PBEsol+SOC predicts that rhombohedral Sb₃Se₂ (R3̄m) has a volume of 26.9 Å^3/atom.
AM05 gives orthorhombic Zr₃NiN (Cmcm) a formation energy of -1.09 eV per atom.
AM05 predicts that rhombohedral BaPdCuGa (R3m) has a density of states within about 0.2 eV of the Fermi energy of 0.621 states/eV per atom and an avg. Fermi velocity v_F of 4.936 10⁵ m/s.
PBEsol predicts that Ga2O (P63mc) (remark: without LO-TO splitting) has a highest Γ-point phonon frequency of 466 cm-1.